First-principles data

Pt3Ni2CuAl9 (P3m1), Ga substituting for Pt (site 1 of 3), 1 in 9 by DFT-HSE06 → substitution energy 3.05 eV
Sc2TiN3 (I4/mmm), B substituting for N (next to 5 Sc and 1 Ti), 1 in 15 by DFT-r2SCAN → substitution energy 4.69 eV
zinc-blende cadmium(II) telluride (No. 216), Pt(Cd) center, 1/16 substitution by DFT-PBEsol (remark: doubtful) → substitution energy 1.75 eV
Bi₃InSe₆ (No. 11), Br(Se) center (site 2 of 6), 1/24 substitution by r2SCAN+D3(BJ)-ATM (remark: doubtful) → substitution energy -0.46 eV
Ga₄AlAs₂Sb₃ (No. 8), Sn(Sb) center (site 3 of 3), 1/9 substitution by DFT-r2SCAN → substitution energy 1.04 eV
TaW₂MoS₈ (No. 8), P(S) center (site 1 of 8), 1/32 substitution by HSE06+D3(BJ) (remark: doubtful: it includes the strain energy of another functional's geometry) → substitution energy 2.15 eV
CaZnGe (P63/mmc), Cu substituting for Zn, 1 in 8 by DFT-PBEsol → substitution energy 0.12 eV
Th₅Pb₃ (No. 193), Y(Th) center (8-fold site), 1/20 substitution by DFT-PBEsol → substitution energy -0.35 eV
Y3GaO (Cmcm), Cd substituting for Ga, 1 in 6 by r2SCAN-L (remark: doubtful: it includes the strain energy of another functional's geometry) → substitution energy 0.90 eV
Zr₃ZnIn₂ (No. 123), Pb(In) center, 1/18 substitution by DFT-r2SCAN → substitution energy 0.45 eV
Mo₄S₂Se₅Te (No. 6), vanadium incorporated on the molybdenum sublattice (next to 2 S, 3 Se and 1 Te), 1/16 substitution by r2SCAN+D3(BJ) → substitution energy -0.02 eV
Cs₂KRhF₆ (No. 225), Ba(K) center, 1/4 substitution by DFT (LDA) (remark: doubtful: it includes the strain energy of another functional's geometry) → substitution energy -0.78 eV
2H-tungsten(IV) sulfide (No. 194), Y(W) center, 1/8 substitution by MACE-MPA-0+D3(BJ) (machine-learned potential) → substitution energy 0.49 eV
Be₂SnSiAs₄ (No. 82), Cu(Be) center (site 2 of 2), 1/10 substitution by DFT-r2SCAN → substitution energy 1.13 eV
A15 V₃Au, Co(Au) center, 1/8 substitution by AM05 (remark: doubtful: it includes the strain energy of another functional's geometry) → substitution energy -0.56 eV
WCr₄Ga (No. 216), Cd(Ga) center, 1/4 substitution by DFT-PBEsol → substitution energy 1.20 eV
spinel zinc gallium oxide (No. 227), Ti(Zn) center, 1/4 substitution by DFT-HSE06 (remark: doubtful: it includes the strain energy of another functional's geometry) → substitution energy -0.83 eV
Hf₂Zr₃C₂N₃ (No. 160), F(C) center (next to 3 Hf and 3 Zr), 1/8 substitution by DFT-r2SCAN (remark: doubtful) → substitution energy -1.59 eV
AlTaC₂ (No. 156), Si(Al) center, 1/9 substitution by MACE-MPA-0 (machine-learned potential) (remark: doubtful) → substitution energy 0.39 eV
Ca₂CuO₃ (dicalcium cuprate) (No. 71), Li(Cu) center, 1/5 substitution by DFT-r2SCAN → substitution energy -1.65 eV
alpha-SnO (P4/nmm), Ag substituting for Sn, 1 in 16 by rVV10 → substitution energy 2.30 eV
KSnFI₂ (No. 11), Br(I) center (5-fold site), 1/12 substitution by rVV10 → substitution energy -0.33 eV
Ag3Cu4 (I4/mmm), Ni substituting for Ag (12-fold site), 1 in 15 by mBEEF (remark: doubtful: it includes the strain energy of another functional's geometry) → substitution energy 0.83 eV
LaAg₅ (No. 191), Mg(Ag) center (6-fold site), 1/30 substitution by DFT-PBEsol (remark: doubtful) → substitution energy -0.15 eV